Calculated properties

Q: What does r²SCAN+U shifted to the HSE06 gap give for CaLaTi<sub>2</sub>O<sub>6</sub> (P2)?
A: The refractive index at 589 nm (along b) is 1.30, the refractive index at 589 nm (along a) is 1.29 and the refractive index at 589 nm (along c) is 2.13.

Task: estimate the r²SCAN shifted to the HSE06 gap result for TiTaSbO<sub>6</sub> (P-1).
Answer: refractive index at 589 nm (at 15° from a) 2.33, refractive index at 589 nm (at 28° from c) 2.36 and refractive index at 589 nm (at 32° from b) 2.45

Task: estimate the r²SCAN+rVV10 shifted to the HSE06 gap result for RbNa<sub>2</sub>In<sub>3</sub>Br<sub>6</sub> (C2/m).
Answer: refractive index at 589 nm (at 39° from a) 2.08, refractive index at 589 nm (along b) 2.09 and refractive index at 589 nm (at 27° from c) 2.12

Q: What does r²SCAN+rVV10 shifted to the HSE06 gap give for Cs<sub>4</sub>PtAs<sub>2</sub> (R-3m)?
A: The refractive index at 589 nm (across c) is 2.24 and the refractive index at 589 nm (along c) is 0.62.

Task: estimate the r²SCAN shifted to the HSE06 gap result for RbCd<sub>2</sub>GaO<sub>4</sub> (I-42m).
Answer: refractive index at 589 nm (across c) 2.09 and refractive index at 589 nm (along c) 2.04

Q: What does r²SCAN+rVV10 shifted to the HSE06 gap give for BaIn<sub>2</sub>SnBr<sub>6</sub> (R3)?
A: The refractive index at 589 nm (across c) is 2.30 and the refractive index at 589 nm (along c) is 2.35.

Task: estimate the r²SCAN shifted to the HSE06 gap result for Al<sub>6</sub>Ge<sub>5</sub> (R-3c).
Answer: refractive index at 589 nm (across c) 6.54 and refractive index at 589 nm (along c) 6.77

Task: estimate the r²SCAN shifted to the HSE06 gap result for IrPSe (Pca2<sub>1</sub>).
Answer: refractive index at 589 nm (along a) 3.96, refractive index at 589 nm (along b) 4.07 and refractive index at 589 nm (along c) 3.94

Task: estimate the r²SCAN shifted to the HSE06 gap result for AgPtSbS3 (P212121).
Answer: refractive index at 589 nm (along a) 3.67, refractive index at 589 nm (along b) 4.02 and refractive index at 589 nm (along c) 4.50

Task: estimate the r²SCAN shifted to the HSE06 gap result for Fr<sub>3</sub>PuF<sub>7</sub> (Cm).
Answer: refractive index at 589 nm (at 11° from a) 1.52, refractive index at 589 nm (at 53° from c) 1.53 and refractive index at 589 nm (along b) 1.54

Task: estimate the r²SCAN+U shifted to the HSE06 gap result for K<sub>2</sub>NiP<sub>2</sub>O<sub>6</sub> (R-3m).
Answer: refractive index at 589 nm (across c) 1.74 and refractive index at 589 nm (along c) 1.72

Q: What does r²SCAN+rVV10 shifted to the HSE06 gap give for Cs<sub>4</sub>HgAs<sub>2</sub> (R-3m)?
A: The refractive index at 589 nm (across c) is 2.66 and the refractive index at 589 nm (along c) is 3.63.

Q: What does r²SCAN+rVV10 shifted to the HSE06 gap give for C12H13NO3RuSi (P-1)?
A: The refractive index at 589 nm (at 32° from a) is 1.80, the refractive index at 589 nm (at 52° from b) is 1.89 and the refractive index at 589 nm (at 37° from c) is 1.96.

Q: What does r²SCAN+rVV10 shifted to the HSE06 gap give for Rb<sub>2</sub>Hg<sub>3</sub>Cl<sub>8</sub> (C2/m)?
A: The refractive index at 589 nm (at 29° from a) is 1.71, the refractive index at 589 nm (along b) is 1.78 and the refractive index at 589 nm (at 46° from c) is 1.91.

Q: What does r²SCAN+rVV10 shifted to the HSE06 gap give for Cs3GdO3 (C2/m)?
A: The refractive index at 589 nm (at 35° from c) is 1.83, the refractive index at 589 nm (along b) is 1.86 and the refractive index at 589 nm (at 45° from a) is 1.90.

Q: What does r²SCAN+rVV10 shifted to the HSE06 gap give for AgBiO<sub>2</sub> (P2<sub>1</sub>/m)?
A: The refractive index at 589 nm (nearly perpendicular to the bc plane) is 2.43, the refractive index at 589 nm (at 8° from c) is 2.59 and the refractive index at 589 nm (along b) is 2.65.

Q: What does r²SCAN+U+rVV10 shifted to the HSE06 gap give for NiPdCl<sub>6</sub> (P-31c)?
A: The refractive index at 589 nm (across c) is 2.72 and the refractive index at 589 nm (along c) is 2.62.

Q: What does r²SCAN+rVV10 shifted to the HSE06 gap give for CsInBr<sub>3</sub> (P-1)?
A: The refractive index at 589 nm (at 29° from b) is 1.83, the refractive index at 589 nm (at 39° from c) is 1.84 and the refractive index at 589 nm (at 53° from c) is 1.95.

Q: What does r²SCAN shifted to the HSE06 gap + spin-orbit coupling give for BiInBr<sub>6</sub> (C2)?
A: The refractive index at 589 nm (nearly perpendicular to the ab plane) is 2.27, the refractive index at 589 nm (at 3° from a) is 2.34 and the refractive index at 589 nm (along b) is 2.35.

Q: What does r²SCAN shifted to the HSE06 gap give for Y<sub>4</sub>PdO<sub>7</sub> (P-1)?
A: The refractive index at 589 nm (at 28° from b) is 2.00, the refractive index at 589 nm (at 24° from a) is 2.16 and the refractive index at 589 nm (at 5° from c) is 2.28.

Q: What does r²SCAN+rVV10 shifted to the HSE06 gap give for C<sub>10</sub>H<sub>10</sub>O<sub>4</sub> (P-1)?
A: The refractive index at 589 nm (at 36° from a) is 1.58, the refractive index at 589 nm (at 27° from c) is 1.63 and the refractive index at 589 nm (at 25° from b) is 1.77.

Q: What does r²SCAN shifted to the HSE06 gap give for BaMgSiS<sub>4</sub> (P2<sub>1</sub>/m)?
A: The refractive index at 589 nm (along b) is 2.23, the refractive index at 589 nm (at 8° from a) is 2.24 and the refractive index at 589 nm (nearly perpendicular to the ab plane) is 2.29.

Task: estimate the r²SCAN shifted to the HSE06 gap result for KNaEuTaO<sub>5</sub> (P4/nmm).
Answer: refractive index at 589 nm (across c) 1.83 and refractive index at 589 nm (along c) 1.80

Task: estimate the r²SCAN+rVV10 shifted to the HSE06 gap result for FrNa2NbSe4 (I-42m).
Answer: refractive index at 589 nm (across c) 2.42 and refractive index at 589 nm (along c) 2.43